Computed values

formula & symmetry & method & computed band gap [eV] \\
\hline
FrCsAgInCl6 & F-43m & GGA-PBEsol & 0.79 \\
Ga5PBi3Sb & R3m & GGA-PBEsol & 0.00 \\